Computed values

## sodium hydride (NaH) in P63/mmc, No. 194
DFT-r2SCAN results
ε(0): 9.2

## TiZnLu2O6 in R-3, No. 148
DFT-r2SCAN results
volume: 11.6 Å3/atom

## FeLiF4 in Cmmm, No. 65
DFT-PBEsol results
remark: doubtful: the result may have an error that comes from the set-up or the analysis
largest local magnetic moment (spin contribution): 3.913 μ_B

## VTa2B4 in Immm, No. 71
DFT-r2SCAN results
lattice constant a: 3.081 Å
cell length b: 3.225 Å
c: 13.83 Å
theoretical density: 11.03 g/cm³
average nearest-neighbor distance: 2.009 Å

## Cu2HgSiSe4 in I-42m
TASK results
computed Eg (direct): 0.535 eV

## Pb4MgS5 in R-3m, at 1 GPa
DFT-r2SCAN results
lowest ω_opt(Γ) (< 0 if imaginary): 33.72 cm-1

## Li3Zn in I4/mmm, on the lattice of Pd3Zn
optB88-vdW results
remark: without LO-TO splitting
highest-frequency Γ mode without LO–TO splitting: 439 cm-1

## H2Mg2O3 in P-3m1, No. 164
r2SCAN+D3(BJ) results
lowest ω_opt(Γ) (< 0 if imaginary): 153.1 cm-1

## NaCN in Pnma
DFT-HSE06 results
computed Eg (direct): 7.612 eV

## Ca2S3O3 in C2, No. 5
DFT (LDA) results
formation enthalpy: -1.68 eV/atom

## Ru4Sr2Si3Ge in Amm2, No. 38, at 2.5 GPa
DFT-r2SCAN results
remark: without LO-TO splitting
highest-frequency Γ mode without LO–TO splitting: 421 cm-1

## LiAgCu in P3m1
DFT-PBEsol results
θD from the mean sound velocity: 285.0 K